* BaCu2S2 [I4/mmm, no. 139], +3.6% shear strain between [001] and [100]: MACE-MPA-0 (machine-learned potential) lowest ω_opt(Γ) (< 0 if imaginary) 51.12 cm^-1
* Sr2Zn3Al5 [P-4m2], -3% biaxial strain in the (110) plane: PET-OMAD-S (machine-learned potential) V/N 20 Å³ per atom
* Cs4SnPb3Br12 [I4/m, no. 87]: r²SCAN ΔEf -1.6 eV atom⁻¹
* Co2Al2Si [P-3m1]: GGA-PBEsol ΔEf -0.6 eV atom⁻¹